| Compound | Space group | System | Method | Remark | Midgap formation energy [eV] | Favored charge state for the Fermi level at the gap center [e] | Formation energy (charge +4, Fermi level at VBM) [eV] | Formation energy (charge +3, Fermi level at VBM) [eV] | Formation energy (charge +2, Fermi level at VBM) [eV] | Formation energy (charge +1, Fermi level at VBM) [eV] |
|---|---|---|---|---|---|---|---|---|---|---|
| ordered Hf0.5Zr0.5O2 | P-1 | Ta_i center, ordered compound, μi set to the pure elements | HSE06 hybrid DFT | a lower state may be missing; a hybrid suits this metal reservoir poorly; not checked against measurements | 1.83 | 4 | -9.06 | -6.04 | -2.67 | 1.39 |